Calculations on YAgO2 in P63/mmc with mBJ (remark: doubtful) yield a hole effective mass mh* harmonically averaged over directions of 1.477 m_0. With PBEsol, we obtain for Pb3S2Br2 in C2/m a hole effective mass mh* harmonically averaged over directions of 0.394 m_0, a modulus of rigidity (Hill average) of 6.85 GPa, a VRH Young's modulus of 18.17 GPa, a Voigt-Reuss-Hill Poisson ratio ν_VRH of 0.326 and a longitudinal acoustic velocity (polycrystalline average) of 2.050 km s⁻¹. With r²SCAN+D3(BJ), we obtain for C₃H₅N₃O₈ in Cmc2₁ (external pressure of 2 GPa) (remark: doubtful) a hole effective mass mh* harmonically averaged over directions of 5.125 m_0. Calculations on MgCdSe2 in P-4m2 with GLLB-SC yield a hole effective mass mh* harmonically averaged over directions of 0.504 m_0. Calculations on Li₂HAsS₄ in P1 with GAM yield a hole effective mass mh* harmonically averaged over directions of 1.730 m_0. With r²SCAN, we obtain for orthorhombic tungsten trioxide in Pbcn (-3% biaxial strain in (001), no Poisson relaxation) (remark: doubtful) a hole effective mass mh* harmonically averaged over directions of 1.779 m_0. Calculations on ordered In₀.₁₂₅Ga₀.₈₇₅Se₀.₆₂₅S₀.₃₇₅ in P3m1 with r²SCAN+D3(BJ) yield a hole effective mass mh* harmonically averaged over directions of 0.400 m_0. With r²SCAN, we obtain for C₁₉Cr₂Fe₃O₁₉Sb₂ in P1̄ (uniaxial strain ε = -2% along [010]) (remark: doubtful) a hole effective mass mh* harmonically averaged over directions of 4.040 m_0. Calculations on niobium oxide diiodide (NbOI₂) in C2/m with rev-vdW-DF2 (remark: doubtful) yield a hole effective mass mh* harmonically averaged over directions of 1.922 m_0. With r²SCAN, we obtain for chalcopyrite CdSiAs2 in I-42d (-0.75% biaxial strain in the (100) plane) a hole effective mass mh* harmonically averaged over directions of 0.164 m_0, a strain energy per atom of 0.952 meV per atom and an average in-plane stress (σxx + σyy)/2 (tensile > 0) of -0.768 GPa. Calculations on the rubidium lanthanum yttrium oxide Rb₂LaYO₄ in P2/m with mBEEF yield a hole effective mass mh* harmonically averaged over directions of 1.223 m_0. With LDA, we obtain for Zn₂HgP₆F₆ in C2/m a hole effective mass mh* harmonically averaged over directions of 2.229 m_0.